First-principles data

With r²SCAN+rVV10//rev-vdW-DF2, we obtain for the elementary step CHNH* + * → HCN* + H* on Mo(111) (remark: the same calculation in rev-vdW-DF2 missed its lab check) an activation barrier from the adsorbed reactant of 0.88 eV.
With HSE06 on r²SCAN geometries, we obtain for an O atom (bonded to 1 Ga and 3 Zn; 2.34 Å from the defect) at interstitial H (charge -1; as a hydroxyl; nearest metals Zn at 2.4 Å, Ga at 2.4 Å, Zn at 2.6 Å, Ga at 2.9 Å and Zn at 3.2 Å) in amorphous InGaZnO_x (In/Ga/Zn molar ratio 1/3/6) (remark: such values missed their lab check; a learned potential made the glass; it may ionize in a larger cell; metals trap two of the electrons, and in HSE06 such forms are almost never as stable as charge +1) a quadrupole coupling C_Q of ¹⁷O of -2.33 MHz.
With HSE06 hybrid DFT, we obtain for an O vacancy holding one H (charge 0; as H on metal; the missing O was bonded to 2 In, 1 Ga and 1 Zn; nearest metals Zn at 1.9 Å, Ga at 2.0 Å, In at 2.1 Å, In at 2.2 Å and Ga at 3.7 Å) in amorphous In-Ga-Zn oxide (In:Ga:Zn = 3:1:2) (remark: not checked against measurements; a learned potential made the glass; it may ionize in a larger cell) an energy relative to the mean of the two neighbouring charge states (positive if this form is never stable) of 0.66 eV.
Calculations on O3 adsorbed on β-Si3N4(0001) with 6.0 NH2 and 6.0 NH per nm² (coverage 0.67 per nm², intact) with r²SCAN+rVV10 (remark: the gap nearly closes, so it's sensitive to the cell and method; at best metastable, as a reacted form is lower in r2SCAN+rVV10) yield a net Bader charge on the adsorbate of -0.39 e, a vacuum level shift on adsorption of 0.95 eV and a magnitude of the adsorbate's Hirshfeld spin moment of 0.37 μB.
Calculations on a wurtzite AlN(0001) film sandwiched between Ni-terminated NiAl(001) electrodes under short-circuit conditions (idealized single-domain stack with sharp interfaces, film of 8 cation planes, its in-plane lattice imposed on NiAl (CsCl prototype)) with r²SCAN+rVV10 (remark: not checked against measurements) yield a lower principal strain of the electrode to fit the film (positive if tensile) of -6.0 % and a higher principal strain of the electrode to fit the film (positive if tensile) of -5.0 %.
Calculations on Y on Mo's site in free-standing monolayer 2H-MoS2 with rev-vdW-DF2 (remark: a lower bound, as the guest's own compounds aren't counted; not checked against measurements) yield a formation energy when neutral (Mo-rich, with Y from hcp Y) of 1.13 eV and a formation energy when neutral (S-rich, with Y from hcp Y) of -1.55 eV.
Calculations on lithium monoboride [P6₃/mmc, No. 194] (at the r2SCAN equilibrium geometry) with LAK + Boltzmann transport with a constant relaxation time (remark: the same calculation in r2SCAN missed its lab check on Hall coefficients for a constant mean free path; the lattice has imaginary phonons at 295 K in one or more functionals; the mean Hall coefficient's sign depends on the scattering that is assumed; so anisotropic that a polycrystal's value can lie far from the mean) yield an ordinary weak-field Hall coefficient at 295 K (negative if electron-like) (field along a) of 1.22 ×10⁻¹⁰ m³/C, an ordinary weak-field Hall coefficient at 295 K (negative if electron-like) (field along c) of 8.09 ×10⁻¹⁰ m³/C and an ordinary weak-field Hall coefficient at 295 K (negative if electron-like) (averaged over directions) of 3.51 ×10⁻¹⁰ m³/C.
With HSE06 on r²SCAN+rVV10 geometries, we obtain for tetragonal (P42/nmc) ZrO2 with Ca on 3.12% of the cation sites and compensating vacancies on 1.56% of the O sites (clamped to the polar phase's (111) plane at 0% biaxial strain, in its own lowest orientation, one quasi-random Zr31CaO63 cell) (remark: not checked against measurements) a highest filled level relative to the polar Pca21 film's (aligned at the anions) of -0.10 eV and a lowest empty level relative to the polar Pca21 film's (aligned at the anions) of 0.40 eV.